Calculated properties

V2GaInO6 (P-3m1) | r2SCAN+U | computed band gap E_g: 0.84 eV
PdCo4 (01-12) (R-3m) | r2SCAN+rVV10 | surface energy γ: 2.30 J/m²